{"compound": "P-4m2 Ga2AsP(100) [zincblende (110)]/P-4m2 AlInP2(100) [zincblende (110)] heterostructure", "method": "r2SCAN+rVV10 with HSE06 band edges", "VBO (Ga2AsP − AlInP2) [eV]": 0.499, "CBO (Ga2AsP − AlInP2) [eV]": 0.0723}
{"compound": "P63mc AlN(10-10)/Fm-3m BaS(100) heterostructure", "method": "r2SCAN+rVV10 with HSE06 band edges", "VBO (AlN − BaS) [eV]": -0.111, "CBO (AlN − BaS) [eV]": 2.47}
{"compound": "P21/c As2Se3(010) on Pm-3m Mg3NF3(100)", "method": "r2SCAN+rVV10 with HSE06 band edges", "VBO (As2Se3 − Mg3NF3) [eV]": 0.812, "CBO (As2Se3 − Mg3NF3) [eV]": -2.71}
{"compound": "R-3m RbLaSe2(0001)/R-3 SbI3(0001) heterostructure", "method": "r2SCAN+rVV10 with HSE06 band edges", "VBO (RbLaSe2 − SbI3) [eV]": 2.08, "CBO (RbLaSe2 − SbI3) [eV]": 2.77}
{"compound": "Immm Na2PtO2(010)/F-43m SiC(100) heterostructure, lattice match 4", "method": "r2SCAN+rVV10 with HSE06 band edges", "VBO (Na2PtO2 − SiC) [eV]": 0.202, "CBO (Na2PtO2 − SiC) [eV]": 1.17}
{"compound": "P43212 Y2Ge2O7(100)/I41/amd HfSiO4(100) heterostructure", "method": "r2SCAN+rVV10 with HSE06 band edges", "VBO (Y2Ge2O7 − HfSiO4) [eV]": -0.312, "CBO (Y2Ge2O7 − HfSiO4) [eV]": -1.77}
{"compound": "Ia-3 Sc2O3(100)/P-1 Ca2V2O7(100) heterostructure", "method": "r2SCAN+rVV10 with HSE06 band edges", "VBO (Sc2O3 − Ca2V2O7) [eV]": 1.22, "CBO (Sc2O3 − Ca2V2O7) [eV]": 2.40}
{"compound": "Fm-3m CaF2(110)/I-42m Cu2CdSnS4(001) heterostructure", "method": "r2SCAN+rVV10 with HSE06 band edges", "VBO (CaF2 − Cu2CdSnS4) [eV]": -4.31, "CBO (CaF2 − Cu2CdSnS4) [eV]": 4.11}
{"compound": "I41/a HfGeO4(001) on R3m Sb2TeSe2(0001)", "method": "r2SCAN+rVV10 with HSE06 band edges", "VBO (HfGeO4 − Sb2TeSe2) [eV]": -3.71, "CBO (HfGeO4 − Sb2TeSe2) [eV]": 2.03}
{"compound": "Fm-3m BaSe(100)/Pnma TlF3(010) heterostructure", "method": "r2SCAN+rVV10 with HSE06 band edges", "VBO (BaSe − TlF3) [eV]": 3.77, "CBO (BaSe − TlF3) [eV]": 3.19}
{"compound": "R-3m MgAl2Se4(0001)/F-43m ZnSe(111)A heterostructure", "method": "r2SCAN+rVV10 with HSE06 band edges", "VBO (MgAl2Se4 − ZnSe) [eV]": -0.673, "CBO (MgAl2Se4 − ZnSe) [eV]": -1.06}
{"compound": "Fm-3m Rb2O(111)/F-43m AlAs(111)A heterostructure", "method": "r2SCAN+rVV10 with HSE06 band edges", "VBO (Rb2O − AlAs) [eV]": 0.904, "CBO (Rb2O − AlAs) [eV]": 1.67}
{"compound": "R-3c AlF3(01-12)/P42/mnm SnO2(100) heterostructure, lattice match 2", "method": "r2SCAN+rVV10 with HSE06 band edges", "VBO (AlF3 − SnO2) [eV]": -2.26, "CBO (AlF3 − SnO2) [eV]": 5.63}
{"compound": "P-4m2 InGaSb2(100) [zincblende (110)] on Cmce P(010)", "method": "r2SCAN+rVV10 with HSE06 band edges", "VBO (InGaSb2 − P) [eV]": 0.0820, "CBO (InGaSb2 − P) [eV]": -0.198}
{"compound": "P4/mbm RbAlF4(001)/Fm-3m NaF(100) heterostructure", "method": "r2SCAN+rVV10 with HSE06 band edges", "VBO (RbAlF4 − NaF) [eV]": 0.553, "CBO (RbAlF4 − NaF) [eV]": 1.38}
{"compound": "R-3c Ga2O3(01-12)/C2/c Ta2O5(100) heterostructure", "method": "r2SCAN+rVV10 with HSE06 band edges", "VBO (Ga2O3 − Ta2O5) [eV]": -0.379, "CBO (Ga2O3 − Ta2O5) [eV]": -0.431}
{"compound": "Fm-3m PbS(100)/Ibam Na3AgO2(110) heterostructure", "method": "r2SCAN+rVV10 with HSE06 band edges", "VBO (PbS − Na3AgO2) [eV]": 0.484, "CBO (PbS − Na3AgO2) [eV]": -1.37}
{"compound": "F-43m InAs(111)A on P-3m1 CaMg2As2(0001)", "method": "r2SCAN+rVV10 with HSE06 band edges", "VBO (InAs − CaMg2As2) [eV]": 0.195, "CBO (InAs − CaMg2As2) [eV]": -1.36}
{"compound": "R-3c Ga2O3(01-12) on Cmc21 Si2N2O(100), fit 3", "method": "r2SCAN+rVV10 with HSE06 band edges", "VBO (Ga2O3 − Si2N2O) [eV]": -2.77, "CBO (Ga2O3 − Si2N2O) [eV]": -4.79}
{"compound": "P212121 Rb2S5(001)/I-42d CuInSe2(110) heterostructure", "method": "r2SCAN+rVV10 with HSE06 band edges", "VBO (Rb2S5 − CuInSe2) [eV]": -0.776, "CBO (Rb2S5 − CuInSe2) [eV]": 1.24}
{"compound": "I-42d CuBSe2(101)/P4mm BaTiO3(110) heterostructure", "method": "r2SCAN+rVV10 with HSE06 band edges", "VBO (CuBSe2 − BaTiO3) [eV]": 2.95, "CBO (CuBSe2 − BaTiO3) [eV]": 2.01}
{"compound": "Pnnm RuSb2(010)/I4/mmm Bi2O2Se(112) heterostructure, lattice match 2", "method": "r2SCAN+rVV10 with HSE06 band edges", "VBO (RuSb2 − Bi2O2Se) [eV]": 0.747, "CBO (RuSb2 − Bi2O2Se) [eV]": 0.320}
{"compound": "R-3m KSmS2(0001)/R-3c Al2O3(0001) heterostructure", "method": "r2SCAN+rVV10 with HSE06 band edges", "remark": "4f levels left out", "VBO (KSmS2 − Al2O3) [eV]": 2.66, "CBO (KSmS2 − Al2O3) [eV]": -2.44}
{"compound": "Fm-3m BaS(100)/R-3m RbPrSe2(10-14) heterostructure", "method": "r2SCAN+rVV10 with HSE06 band edges", "remark": "4f levels left out", "VBO (BaS − RbPrSe2) [eV]": -0.683, "CBO (BaS − RbPrSe2) [eV]": -0.133}